First-principles data

## NbPS (Immm), (001) surface, 5.9 Å film
DFT-PBE results
work function: 5.16 eV

## orthorhombic CGe₂Si₂Sn (100) surface (Imm2), 7.2 Å film
DFT-PBEsol results
work function: 4.77 eV

## orthorhombic ordered Ta₀.₂₅Nb₀.₇₅O₂ (010) surface (Cmmm), 10.5 Å film
DFT-PBE results
work function: 3.79 eV

## tantalum nitride TaN, (11-20) surface slab, about 7 Å thick, with Nb for the outermost Ta
DFT-HSE06 results
remark: doubtful: this k-mesh is coarse for a metal
work function: 3.99 eV

## monoclinic titanium hafnium niobium carbide TiHf₂NbC₄ (010) surface (C2/m), 7.9 Å film
DFT-r2SCAN results
work function: 3.66 eV

## hexagonal zirconium tungsten nitride ZrWN₂ (11-20) surface (P-6m2), 7.3 Å film
DFT-PBEsol results
work function: 2.90 eV

## hcp Cu (P63/mmc), (11-20) surface, 3.8 Å film
DFT-PBEsol results
work function: 4.24 eV
experiment: Cu (Fm-3m): work function 4.6 eV (approximate value)

## orthorhombic cadmium copper germanide CdCuGe (010) surface (Ima2), 9.5 Å film
DFT-PBEsol results
work function: 4.12 eV

## monoclinic tungsten rhenium sulfide WReS₄ (Cm), nanosheet, 1 layer
PBE+D3(BJ) results
work function: 4.39 eV

## orthorhombic NbW intermetallic (Cmmm), (010) surface, 6.8 Å film
r²SCAN+SOC results
work function: 4.74 eV

## C54 Si₂Ti (001) surface, 4.2 Å film
DFT-PBEsol results
work function: 4.05 eV
experiment: Si2Ti (Fddd): work function 4 eV

## rhombohedral BaCu₂Ga intermetallic (R-3m), (11-20) surface, 6.5 Å film
DFT-PBE results
work function: 2.99 eV

## rhombohedral NiFe intermetallic (R-3m), (10-10) surface, 4.3 Å film
DFT-PBEsol results
work function: 4.73 eV

## trigonal NiCuAl intermetallic (P3m1), (11-20) surface, 5.3 Å film
DFT-PBE results
work function: 3.99 eV

## trigonal NiAuCu₂In₂ intermetallic (P3m1), (11-20) surface, 8.8 Å film
DFT-r2SCAN results
work function: 4.43 eV

## CaBGeP, (100) film, about 8 Å thick (on the ordered crystal's own axes)
DFT (LDA) results
work function: 3.93 eV